| Formula | Space group | Functional | Result |
|---|---|---|---|
| CuMo2O7 | P2/c | r²SCAN | net moment 0.00 μB/atom |
| Ga₂HgSe₂ | R-3m, #166 | rev-vdW-DF2 | net moment 0.00 μB/atom |
| Al₂La (10-11) surface | P6/mmm, #191 | r²SCAN | surface energy 1.03 J/m2 |
| Sr15Cu8ZnIr8O48 | P1 | r²SCAN+U | energy of formation -1.83 eV/atom |